First-principles data

At the r²SCAN level, O9P3Sb (space group Cc) shows a calculated VBM–CBM gap of 5.17 eV.

At the r²SCAN level, Ba2CuO2Se (space group P4/mmm) shows a net magnetic moment μ of 0.00 μB/atom.

According to r²SCAN, strontium hydroxychloride (Sr(OH)Cl) (space group P63mc) has a theoretical density of 3.13 g/cm³, an energy relative to competing phases of -49 meV/atom and a cohesive energy Ec of 4.42 eV per atom.

According to HSE, AgCdAlTe3 (space group C2221) has a calculated direct gap Eg^dir of 1.87 eV.

At the HSE level, Li4Sn3O8 (space group R-3m) shows a calculated direct gap Eg^dir of 4.43 eV.

According to r²SCAN, the (1 1 1) surface plane of gallium vanadate (GaVO4) (space group P2/c) has a surface energy of 0.67 J/m2.

At the r²SCAN+U level, O6Ti2Zr (space group P1) shows a net magnetic moment μ of 0.00 μB/atom.

At the r²SCAN+rVV10 level, AlCs3Te3 (space group P21/c) shows a bulk elastic modulus of 13 GPa.

According to r²SCAN, the GaNiZr (11-22) surface (space group P-62c) (nonmagnetic calculation) has a surface energy of 1.88 J/m2.

According to r²SCAN, Ba3O8Ti3 (space group C2/m) has a calculated VBM–CBM gap of 0.00 eV.

According to r²SCAN, Ti2ReAl3 (space group P63/mmc) has a formation energy of -0.41 eV per atom.

According to r²SCAN+rVV10, Pd4SnSi (space group Pmc21) has a net magnetic moment μ of 0.00 μB/atom.